Simulation summary

We ran PBEsol ΔSCF on r²SCAN+rVV10 geometries on a C atom (bonded to 3 H and N; one of 6 alike) of intact adsorbed SiH(NMe2)3 on fluorinated monoclinic HfO2(-111), with 18.3 F per nm² (coverage 0.76 per nm²) (remark: not checked against measurements; the surface is metastable, as it has a lower form; a bond of the surface opens) and found that its C 1s core-level shift (CLS) referenced to C with 3 H and one N as bonded neighbors in the free tris(dimethylamino)silane (3DMAS) molecule is 1.83 eV. We ran DFT (r2SCAN) on Ag interstitial in a-La2Si2O7 (charge +1, mean over cells) (remark: not checked against measurements; a learned potential made the glass) and found that its overall barrier to travel 10 Å from the most stable position is 1.76 eV. When the reaction Ta(N(CH3)2)5(NH3)* → Ta(HN(CH3)2)(N(CH3)2)4(NH2)* on N-terminated ε-TaN(10-11) is calculated with rev-vdW-DF2 (remark: this method puts whole depositions too far uphill), the reaction energy E_rxn, non-interacting separate adsorbates is -0.97 eV. When the reaction HfNBr3* → HfNBr2* + Br* on Hf/N-terminated HfN(100) is calculated with rev-vdW-DF2 (remark: this method puts whole depositions too far uphill), the reaction energy E_rxn, non-interacting separate adsorbates is 0.30 eV. We ran DFT (r2SCAN) on substitutional Co on the Os site (CoOs) in OsAl in #221 (remark: not checked against measurements) and found that its heat of solution of cobalt (references: bulk Co and bulk Os) is 0.00 eV. We ran optB88-vdW//rev-vdW-DF2 on adsorbed MoO on Si-terminated Mo3Si(110) carrying 11.8 pre-adsorbed O per nm² (1.35 nm² cell) (remark: the same calculation in rev-vdW-DF2 missed its lab check on clean surfaces; the surface itself rearranges; the layer rearranges into a higher form than its reference, and a lower one may exist; the layer has a lower arrangement that the search missed; the clean surface was searched harder than the layer) and found that its change in adsorption energy relative to the clean surface (positive = weaker binding) is 0.46 eV. When the band of the Zr-Cl stretch of Cl bonded to Zr (one mode per cell) at the reacting site after the step Hf-O-H* + ZrCl4 → Hf-O-ZrCl3* + HCl (earlier: HfCl4 binds at O-H and loses Cl as HCl, then H2O replaces the grafted group's Cl with OH, releasing HCl (three times)) on α-cristobalite SiO2(101) with 4.9 single silanols per nm² (1.6 nm² cell) is calculated with r²SCAN+rVV10 (remark: not checked against measurements; the product may have lower forms; less sure, as it couples to atoms that were held), the IR intensity per cell with the field normal to the surface is 0.9 km/mol. We ran PBE0-D3(BJ)//ωB97X-D3(BJ) on TiHBr3 + H2 → TiH2Br2 + HBr (gas-phase protonolysis) (remark: the same calculation in ωB97M-V missed its lab check on transition metals' reaction enthalpies) and found that its molar reaction enthalpy Δ_rH at T = 298 K is 187.9 kJ mol⁻¹. When the N–vacancy complex (NAs–VAs) in zincblende gallium(III) arsenide (charge +1, C1 symmetry, local vibrational mode: the 3rd highest of 3) is calculated with DFT (r2SCAN) (remark: the cell may be too small), the Δω_harm (¹⁴N → ¹⁵N at the defect N) is -12.9 cm-1. We ran r²SCAN+rVV10//rev-vdW-DF2 on HCOO adsorbed on Mo(110) precovered with 2.3 acac per nm² (1.75 nm² cell, acac: acetylacetonate) (remark: the same calculation in rev-vdW-DF2 missed its lab check on clean surfaces; the layer has a lower arrangement that the search missed) and found that its formation energy (gas-phase references: H2O, CH4, H2) is 0.19 eV. We ran LDA on r²SCAN+rVV10 geometries on a shorted capacitor of polar (Pca21) Hf0.5Zr0.5O2 (001) between W(110) electrodes (8 cation planes thick, ordered alloy, bcc W strained to fit the film, abrupt single-domain model, polarization counted from cubic fluorite, polarized from bottom to top, with one added O atom between cation planes 1 and 2 from the bottom, one per 79 Å², neutral cell) (remark: not checked against measurements) and found that its energy to add one O relative to O2 at 0 K, uncorrected is -1.35 eV. We ran hybrid DFT (HSE06) on Fe on Y's site in cubic Y2O3 in Ia-3 (on the Y site with 6 O neighbours at a mean 2.28 Å, net spin 3 μB at charge +2 and 4 μB at charge +1) and found that its mass-weighted structural difference ΔQ = (Σ m_i ΔR_i²)^½ between charge states +2 and +1 is 2.54 amu^½ Å and its largest atomic displacement between the +2 and +1 charge states is 0.34 Å.